compound	case	functional	remark	IR intensity per cell from the dynamic dipole normal to the surface [km/mol]
amorphous SiO2 with 4.1 Si-CH3 per nm²	band of the symmetric Si-C stretch of CH3 bonded to Si (one mode per cell), 1.5 nm² cell	PBEsol	not checked against measurements; one small patch, and a learned potential made the glass; less sure, as it couples to atoms that were held	2.5